Simulation summary

[GGA-PBE] Ti3SiO8 [C222] (remark: doubtful: it includes the strain energy of another functional's geometry): ΔE_mix vs. I41/amd TiO2 and I41/amd SiO2 = 23.95 meV atom⁻¹
[GGA-PBE] TiSi3O8 [C222] (remark: doubtful: it includes the strain energy of another functional's geometry): ΔE_mix vs. I41/amd TiO2 and I41/amd SiO2 = 47.07 meV atom⁻¹